Calculations on a neutral Te-on-Se antisite (site 1 of 5) in W2Mo2Se5Te3 in Cm (24-atom cell, from the pure elements) with rev-vdW-DF2 yield a defect formation enthalpy ΔH$_{f}$ of 0.8 eV.
Calculations on a neutral S-on-Se antisite in Ge$_{2}$SSe in Cm (36-atom cell, from the pure elements) with MACE-MPA-0 (machine-learned potential) yield a defect formation enthalpy ΔH$_{f}$ of 0.0 eV.
Calculations on a (11$\bar{2}$0)-oriented surface of In-Au-Ni-Sn compound InAuNiSn in P3m1 (8.3 Å film) with DFT (r2SCAN) yield an electron work function of 4.5 eV.
With PBE+D3(BJ), we obtain for a two-dimensional crystal of GeCr$_{2}$SiTe$_{6}$ in R3 (1 layer) an E$_{vac}$ − E$_{VBM}$ of 4.8 eV.